{"compound": "InAl11O17", "space_group": "P63/mmc", "system": "-1% biaxial strain in the (10-10) plane", "method": "PBEsol", "energy relative to the unstrained structure [meV atom⁻¹]": 2.132, "⟨σ_∥⟩ (tension positive) [GPa]": -3.216}
{"compound": "VPt4Si5", "space_group": "P3m1", "system": "+2.4% biaxial strain in the (0001) plane", "method": "PET-OMat-S (machine-learned potential)", "energy relative to the unstrained structure [meV atom⁻¹]": 14.10, "⟨σ_∥⟩ (tension positive) [GPa]": 5.413}
{"compound": "Ir8Ni3", "space_group": "C2/m, No. 12", "system": "+1.5% uniaxial strain along [001]", "method": "PET-OMat-S (machine-learned potential)", "energy relative to the unstrained structure [meV atom⁻¹]": 2.811, "uniaxial stress (tension positive) [GPa]": 4.401}
{"compound": "Mn3AlB4", "space_group": "Pmmm, No. 47", "system": "-1% biaxial strain in the (001) plane", "method": "SevenNet-l3i5 (machine-learned potential)", "remark": "doubtful: it relaxed to a cell whose proportions differ from the given one's by over 8%", "energy relative to the unstrained structure [meV atom⁻¹]": 2.029, "⟨σ_∥⟩ (tension positive) [GPa]": -3.816}
{"compound": "InGa4Al2Sb7", "space_group": "R3m, No. 160", "system": "-1.5% biaxial strain in the (0001) plane", "method": "PET-OMAD-S (machine-learned potential)", "energy relative to the unstrained structure [meV atom⁻¹]": 4.241, "⟨σ_∥⟩ (tension positive) [GPa]": -1.567}
{"compound": "hexaindium heptasulfide", "space_group": "P2_1/m, No. 11", "system": "-2.25% biaxial strain in the (010) plane, other dimensions held", "method": "PET-OMat-S (machine-learned potential)", "energy relative to the unstrained structure [meV atom⁻¹]": 6.638, "⟨σ_∥⟩ (tension positive) [GPa]": -2.094}
{"compound": "wurtzite aluminum arsenide", "space_group": "P6_3mc, No. 186", "system": "+2% uniaxial strain along [0001], other dimensions held", "method": "GFN1-xTB (tight binding)", "energy relative to the unstrained structure [meV atom⁻¹]": 3.492, "uniaxial stress (tension positive) [GPa]": 2.533}
{"compound": "Cd3HgSe4", "space_group": "Pm, No. 6", "system": "-2.4% biaxial strain in the (100) plane", "method": "r2SCAN", "energy relative to the unstrained structure [meV atom⁻¹]": 9.304, "⟨σ_∥⟩ (tension positive) [GPa]": -2.044}
{"compound": "Pd5Ag2Cu2Sn3", "space_group": "Imm2, No. 44", "system": "+2.4% uniaxial strain along [001], other dimensions held", "method": "PET-OMat-S (machine-learned potential)", "energy relative to the unstrained structure [meV atom⁻¹]": 3.711, "uniaxial stress (tension positive) [GPa]": 2.869}
{"compound": "Fe5CoNi2", "space_group": "I4/mmm, No. 139", "system": "+2% biaxial strain in the (001) plane, other dimensions held", "method": "PBEsol", "remark": "doubtful", "energy relative to the unstrained structure [meV atom⁻¹]": 10.99}
{"compound": "TiMoCo3Pt3", "space_group": "P-4m2, No. 115", "system": "-2.25% biaxial strain in the (001) plane, other dimensions held", "method": "PBEsol", "remark": "doubtful", "energy relative to the unstrained structure [meV atom⁻¹]": 26.00}
{"compound": "Co2PtNi", "space_group": "P4/mmm, No. 123", "system": "-2.4% biaxial strain in the (001) plane", "method": "PBEsol", "remark": "doubtful", "energy relative to the unstrained structure [meV atom⁻¹]": 16.53}
{"compound": "BaBiSe2F", "space_group": "P4/nmm, No. 129", "system": "+0.5% uniaxial strain along [110]", "method": "SevenNet-0 (machine-learned potential)", "energy relative to the unstrained structure [meV atom⁻¹]": 0.127, "uniaxial stress (tension positive) [GPa]": 0.292}
{"compound": "C8H6N2O2Te4", "space_group": "P-1", "system": "+3% biaxial strain in the (010) plane, other dimensions held", "method": "r2SCAN+D3(BJ)", "energy relative to the unstrained structure [meV atom⁻¹]": 1.998, "⟨σ_∥⟩ (tension positive) [GPa]": 0.592}
{"compound": "Ga2Al6N6AsP", "space_group": "Cm", "system": "+3% uniaxial strain along [100], other dimensions held", "method": "SOGGA", "energy relative to the unstrained structure [meV atom⁻¹]": 9.668, "uniaxial stress (tension positive) [GPa]": 7.981}
{"compound": "MgHg2ZnTe4", "space_group": "Pmm2", "system": "-2% uniaxial strain along [001]", "method": "optB88-vdW", "energy relative to the unstrained structure [meV atom⁻¹]": 0.843, "uniaxial stress (tension positive) [GPa]": -0.363}
{"compound": "MgB2GeO6", "space_group": "R-3", "system": "+1.5% shear strain between [1-100] and [0001]", "method": "MACE-MPA-0 (machine-learned potential)", "energy relative to the unstrained structure [meV atom⁻¹]": 0.446, "stress in shear [GPa]": 1.054}
{"compound": "Ga2AlAs3", "space_group": "I-4m2", "system": "+2.4% biaxial strain in the (001) plane", "method": "PET-OMat-S (machine-learned potential)", "energy relative to the unstrained structure [meV atom⁻¹]": 8.603, "⟨σ_∥⟩ (tension positive) [GPa]": 2.335}
{"compound": "montroydite (mercuric oxide)", "space_group": "Pnma, No. 62", "system": "-1.6% biaxial strain in the (010) plane", "method": "r2SCAN+D3(BJ)", "energy relative to the unstrained structure [meV atom⁻¹]": 3.889, "⟨σ_∥⟩ (tension positive) [GPa]": -2.369}
{"compound": "zinc metasilicate", "space_group": "Ibam, No. 72", "system": "-2% uniaxial strain along [001]", "method": "PBEsol", "energy relative to the unstrained structure [meV atom⁻¹]": 3.090, "uniaxial stress (tension positive) [GPa]": -3.497}
{"compound": "Ga2Te5", "space_group": "Cmc21", "system": "+1.6% uniaxial strain along [100]", "method": "rev-vdW-DF2", "energy relative to the unstrained structure [meV atom⁻¹]": 1.286, "uniaxial stress (tension positive) [GPa]": 0.816}
{"compound": "Ba3Ti2O7", "space_group": "Imm2, No. 44", "system": "-1% biaxial strain in the (010) plane", "method": "SG4", "energy relative to the unstrained structure [meV atom⁻¹]": 2.198, "⟨σ_∥⟩ (tension positive) [GPa]": -2.366}
{"compound": "ZrWCoSi2", "space_group": "I-4m2, No. 119", "system": "-1.5% biaxial strain in the (001) plane", "method": "MACE-MPA-0 (machine-learned potential)", "energy relative to the unstrained structure [meV atom⁻¹]": 4.275, "⟨σ_∥⟩ (tension positive) [GPa]": -2.982}
{"compound": "Mo2As3", "space_group": "C2/m, No. 12", "system": "+0.8% biaxial strain in the (001) plane", "method": "PET-MAD-S 1.6 (machine-learned potential)", "energy relative to the unstrained structure [meV atom⁻¹]": 1.562, "⟨σ_∥⟩ (tension positive) [GPa]": 1.736}